Compound	System	Functional	Remark	Adsorption energy for molecular (undissociated) adsorption, negative if favorable [eV]
clean Ru(0001)	tricarbonyl(1,3-cyclohexadiene)ruthenium adsorbed on a full inhibitor layer of trimethoxy(propyl)silane (bound by Si(nPr)(OMe)3 → SiC6H15O3* + ½ H2; 1.9 per nm²), 1.57 nm² of surface per supercell	r2SCAN+rVV10	not checked against measurements; it binds more strongly between the inhibitors	-0.71
non-crystalline SiO2 with 4.1 surface OH groups per square nanometer	tetrakis(dimethylamido)titanium adsorbed on a full inhibitor layer of acetic acid (bound by AcOH + OH* → C2H3O2* + H2O; 3.4 per nm²), less one molecule per cell,, 1.45 nm² of surface per supercell	HSE06-D3(BJ)//r2SCAN+rVV10	not checked against measurements; one patch of a glass that a learned potential made; the slab has a lower form	-0.86
non-crystalline Si3N4 with 4.3 surface NH2 and 4.3 surface NH per square nanometer	bis(ethylcyclopentadienyl)ruthenium adsorbed on a full inhibitor layer of acetic acid (bound by AcOH + NH2* → C2H3O2* + NH3; 4.3 per nm²), less one molecule per cell,, 1.16 nm² of surface per supercell	rev-vdW-DF2//r2SCAN+rVV10	not checked against measurements; one patch of a glass that a learned potential made; the slab has a lower form	-0.81
clean W(110)	(cyclopentadienyl)tris(dimethylamido)hafnium adsorbed on a full inhibitor layer of trichloro(propyl)silane (bound by Si(nPr)Cl3 → SiC3H7* + 3 Cl*; 1.3 per nm²), 1.48 nm² of surface per supercell	r2SCAN+rVV10	not checked against measurements; the inhibitors move aside, over an unknown barrier	-1.01
non-crystalline Al2O3 with 7.2 surface OH groups per square nanometer	H2 adsorbed on a full inhibitor layer of methanethiol (bound by MeSH + OH* → CH3S* + H2O; 4.5 per nm²), 1.11 nm² of surface per supercell	r2SCAN+rVV10	this method missed its lab check on layers' densities and losses; one patch of a glass that a learned potential made; the slab has a lower form	-0.09